DFT results

formula, symmetry, theory, calculated E_gap [eV], measured
W₂Sr₅N₇, P1̄, r²SCAN, 1.61, -
Mg2GaPN4, Pmn21, HSE06, 4.05, -
LaIrGe, I41md, r²SCAN, 0.00, "band gap = 0 eV (tI12 (LaPtSi), a metal, no gap)"
C12H14O4S, P21, HSE06, 4.76, -
RbTeF5, Pnma, HSE06, 6.63, -
KPSeS2, Immm, HSE06, 2.19, -
ZrTi2Te4, C2/m, HSE06, 0.00, -
Cr₂TlKO₈, P3̄, HSE06, 3.45, -